{"compound": "Ir (iridium)", "space_group": "Fm-3m", "system": "substitutional molybdenum (MoIr)", "method": "r2SCAN", "remark": "not checked against measurements", "solution energy (against bulk Mo) [eV]": -1.29}
{"compound": "diamond-cubic Ge", "space_group": "Fd-3m", "system": "H on Ge's site", "method": "DD-RSH-CAM", "distance from the H atom to its nearest neighbour, Ge (charge -3) [Å]": 1.56, "displacement of the H atom from the lattice site (charge -3) [Å]": 1.15}
{"compound": "clean (110) facet of W", "system": "reaction HfCl4 → HfCl3* + Cl* at a full inhibitor layer of 1,3-diisopropylimidazol-2-ylidene (bound by IiPr → C9H15N2* + ½ H2; 1.3 per nm²), less one molecule per cell,, surface cell area 1.48 nm², p = 10 Pa", "method": "transition-state theory on rev-vdW-DF2//r²SCAN+rVV10", "remark": "not checked against measurements; from a constrained structure, not a true saddle; with estimated vibrations", "log10 of the rate constant of the reaction from the adsorbed state in s⁻¹ (250 °C)": 8.4}
{"compound": "scission of chemisorbed SiClF into adsorbed SiF and adsorbed Cl on CsCl-type RuSi(110) with Ru/Si termination", "method": "RPBE//rev-vdW-DF2", "remark": "not checked against measurements", "reaction energy (each species adsorbed separately) [eV]": 0.65}
{"compound": "gaseous SnCl2(OEt)", "system": "name: dichloro(ethoxo)tin", "method": "ωB97M-V without VV10//ωB97X-D3(BJ)", "dipole moment [D]": 2.96}
{"compound": "two-atom system of uncharged Sb and Ta in free space", "system": "lowest potential curve found, separated-atom asymptote set to zero", "method": "scalar-relativistic PBE0", "remark": "not checked against measurements", "interaction energy (0.9 Å apart) [eV]": 448.3, "interaction energy (1 Å apart) [eV]": 285.3}
{"compound": "amorphous indium gallium zinc oxide (In:Ga:Zn = 1:4:1 in atomic ratio) with interstitial hydrogen", "system": "structure 8, 174 atoms per cell, E_F = E_C, μ = ½E(H2)", "method": "HSE06", "remark": "a learned potential made the glass; the activation energy is too high, to judge by measurements", "lowest formation energy plus long-range migration barrier (charge +1) [eV]": 0.90}
{"compound": "gas-phase reaction La(OtBu)3 → La(OH)(OtBu)2 + Me2C=CH2", "method": "transition-state theory on ωB97M(2)//PBE0-D3(BJ)", "remark": "not checked against measurements", "log10 of the high-pressure rate constant in s⁻¹ (200 °C)": -16.9, "log10 of the high-pressure rate constant in s⁻¹ (300 °C)": -11.6, "log10 of the high-pressure rate constant in s⁻¹ (400 °C)": -7.8}
{"compound": "layered hexagonal (held flat) AlN with Yb on 25% of the cation sites", "system": "stress-free, one quasi-random Al36Yb12N48 cell", "method": "r2SCAN", "remark": "not checked against measurements", "lattice constant a [Å]": 3.443, "lattice constant c [Å]": 4.416}
{"compound": "TiCl4/TiSi(210) (Si termination, lattice parameters b < c < a)", "method": "RPBE//rev-vdW-DF2", "remark": "the same calculation in rev-vdW-DF2 missed its lab check on binding energies", "harmonic free energy of adsorption at 10 Pa (200 °C) [eV]": 0.56, "harmonic free energy of adsorption at 10 Pa (300 °C) [eV]": 0.83, "harmonic free energy of adsorption at 10 Pa (400 °C) [eV]": 1.10}
{"compound": "monoclinic hafnium(IV) oxide", "system": "hafnium-site strontium (SrHf), spin magnetic moments of 1 and 0 μB in charge states +1 and 0, respectively, metastable in charge state 0", "method": "HSE06", "mass-weighted displacement ΔQ between the charge states (+1/0) [amu^½ Å]": 3.04, "largest displacement of an atom between the charge states (+1/0) [Å]": 0.33}
{"compound": "wurtzite ZnO co-doped with Li (8.33% of cation sites) and B (8.33% of cation sites)", "system": "cell and ions relaxed to zero stress, single Zn40Li4B4O48 SQS cell", "method": "r²SCAN+rVV10", "remark": "the same calculation in HSE06 missed its lab check", "computed band gap (counting any defect levels) [eV]": 1.4}
{"compound": "w-aluminium nitride", "system": "nitrogen-site boron (BN), charge state +4, B relaxed off-center, resembling an interstitial–vacancy pair", "method": "HSE06", "distance from B to N (the 2 nearest N among the neighbors of B and of its starting site) [Å]": 1.48, "stretching force constant between B and N (the 2 nearest N among the neighbors of B and of its starting site) [eV/Å²]": 17.0, "distance from B to Al (the 2 nearest Al among the neighbors of B and of its starting site) [Å]": 2.14, "stretching force constant between B and Al (the 2 nearest Al among the neighbors of B and of its starting site) [eV/Å²]": 7.7, "distance from B to Al (the 3rd nearest Al among the neighbors of B and of its starting site) [Å]": 2.15, "stretching force constant between B and Al (the 3rd nearest Al among the neighbors of B and of its starting site) [eV/Å²]": 8.7}
{"compound": "N_O defect in a-In-Ga-O (In/Ga = 1/1)", "system": "charge -1, as a nitride ion, with N bonded to Ga at 1.85 Å, Ga at 1.92 Å, In at 2.13 Å, In at 2.13 Å", "method": "r2SCAN", "remark": "a learned potential made the glass", "highest harmonic wavenumber of the defect's atoms, with the host held [cm-1]": 775, "Bader charge of that N [e]": -1.56}
{"compound": "gas-phase reaction Lu(NEtMe)3 → LuH(NEtMe)2 + MeN=CHMe", "method": "transition-state theory on ωB97M(2)//PBE0-D3(BJ)", "remark": "not checked against measurements; the saddle lies below the separated products", "log10 of the high-pressure rate constant in s⁻¹ (200 °C)": 0.6, "log10 of the high-pressure rate constant in s⁻¹ (300 °C)": 4.1, "log10 of the high-pressure rate constant in s⁻¹ (400 °C)": 6.6}
{"compound": "[Zn(C3H4N2)(H2O)5]²⁺(aq)", "system": "octahedral, singlet, ligand bound by 1 ring N, protonated at ring N; ligand, in any protonation state: imidazole", "method": "B3LYP-D4/C-PCM with no outer waters", "O-H bond length of the most positive H [Å]": 0.971, "zero-point energy [kJ/mol]": 513.7, "coordination number of Zn": 6}